## 2H-aluminum nitride, Mn on the Al site, 1 × 10^20 defects per cm^3, each with charge +2 and 2 unpaired electrons, no scattering by free carriers, mean over crystal directions
r²SCAN + T-matrix and Boltzmann transport results
remark: this method missed its lab check on dopants that give free carriers; leaves out scattering by the defect's spin or reorientation
lattice thermal conductivity κ_L at room temperature in the mass-only approximation for defect scattering: 232 W m⁻¹ K⁻¹